First-principles data

LaFeGeSi (#11) by r2SCAN → highest spin moment in any atom-centred sphere 2.02 μB